Simulation summary

r2SCAN+rVV10 predicts that Ca5Sb2Te2 (space group Cmce) has a single-crystal elastic constant C11 of 93.9 GPa, a single-crystal elastic constant C12 of 22.2 GPa, a single-crystal elastic constant C13 of 23.2 GPa, a single-crystal elastic constant C22 of 74.0 GPa, a single-crystal elastic constant C23 of 16.0 GPa and a single-crystal elastic constant C33 of 69.9 GPa.
r2SCAN+rVV10 predicts that PtSnSe4 (space group P2/m) has a single-crystal elastic constant C11 of 141 GPa, a single-crystal elastic constant C12 of 36.8 GPa, a single-crystal elastic constant C13 of 20.7 GPa, a single-crystal elastic constant C22 of 143 GPa, a single-crystal elastic constant C23 of 20.6 GPa and a single-crystal elastic constant C33 of 27.8 GPa.
r²SCAN gives La3Pd2Au4 (space group C2/m) a single-crystal elastic constant C11 of 82.9 GPa, a single-crystal elastic constant C12 of 83.3 GPa, a single-crystal elastic constant C13 of 71.4 GPa, a single-crystal elastic constant C22 of 122 GPa, a single-crystal elastic constant C23 of 78.8 GPa and a single-crystal elastic constant C33 of 83.6 GPa.
r²SCAN gives Li₂UMo₂O₁₀ (space group P1̄, triclinic) a single-crystal elastic constant C24 of -5.3 GPa, a single-crystal elastic constant C25 of -3.2 GPa, a single-crystal elastic constant C26 of 3.1 GPa, a single-crystal elastic constant C34 of -7.6 GPa, a single-crystal elastic constant C35 of -2.4 GPa and a single-crystal elastic constant C36 of 5.3 GPa.
r²SCAN predicts that La₃FeZn (space group C2/m, monoclinic) has a single-crystal elastic constant C44 of 13.5 GPa, a single-crystal elastic constant C55 of 9.1 GPa, a single-crystal elastic constant C66 of 12.5 GPa, a single-crystal elastic constant C15 of 0.1 GPa, a single-crystal elastic constant C25 of 5.2 GPa and a single-crystal elastic constant C35 of 1.7 GPa.
r²SCAN gives Ag₃VS₄ (space group Pmn2₁, orthorhombic) a single-crystal elastic constant C44 of 10.6 GPa, a single-crystal elastic constant C55 of 10.6 GPa and a single-crystal elastic constant C66 of 8.8 GPa.
r²SCAN predicts that Bi₃HfNbO₉ (space group P2₁, monoclinic) has a single-crystal elastic constant C44 of 49.9 GPa, a single-crystal elastic constant C55 of 60.2 GPa, a single-crystal elastic constant C66 of 68.2 GPa, a single-crystal elastic constant C15 of -2.2 GPa, a single-crystal elastic constant C25 of 0.0 GPa and a single-crystal elastic constant C35 of -5.3 GPa.
r²SCAN predicts that ZrSiSb₂ (space group Pm, monoclinic) has a single-crystal elastic constant C44 of 51.5 GPa, a single-crystal elastic constant C55 of 67.9 GPa, a single-crystal elastic constant C66 of 89.2 GPa, a single-crystal elastic constant C15 of 4.2 GPa, a single-crystal elastic constant C25 of -0.8 GPa and a single-crystal elastic constant C35 of 8.2 GPa.
r²SCAN predicts that Ag₃MgF₆ (space group P2₁/c, monoclinic) has a single-crystal elastic constant C44 of 20.7 GPa, a single-crystal elastic constant C55 of 13.6 GPa, a single-crystal elastic constant C66 of 26.4 GPa, a single-crystal elastic constant C15 of 11.0 GPa, a single-crystal elastic constant C25 of 7.3 GPa and a single-crystal elastic constant C35 of -2.2 GPa.
r2SCAN+U predicts that CaTaWO₆ (space group P4₂nm, tetragonal) has a single-crystal elastic constant C11 of 247 GPa, a single-crystal elastic constant C12 of 159 GPa, a single-crystal elastic constant C13 of 133 GPa, a single-crystal elastic constant C33 of 352 GPa, a single-crystal elastic constant C44 of 61.2 GPa and a single-crystal elastic constant C66 of 190 GPa.
r²SCAN predicts that MoFeNi₆ (space group P4/mmm, tetragonal) has a single-crystal elastic constant C11 of 318 GPa, a single-crystal elastic constant C12 of 189 GPa, a single-crystal elastic constant C13 of 184 GPa, a single-crystal elastic constant C33 of 306 GPa, a single-crystal elastic constant C44 of 131 GPa and a single-crystal elastic constant C66 of 118 GPa.
r2SCAN+rVV10 predicts that C₉H₁₅ClN₂O₃ (space group P2₁, monoclinic) has a single-crystal elastic constant C46 of -0.5 GPa.